Simulation summary

clean Cu(100), surface Cu atom (bonded to 8 Cu, and to 2 C of the adsorbate; 0.2 Å above the adsorbate-free surface's top heavy atom) beside intact adsorbed C2H4, at a coverage of 0.99/nm² by RPBE ΔSCF on r2SCAN+rVV10 geometries -> Cu 2p3/2 core-level binding energy relative to EF (calibrated against one experimental peak) 932.88 eV, Cu 2p3/2 binding energy shift relative to the substrate peak 0.07 eV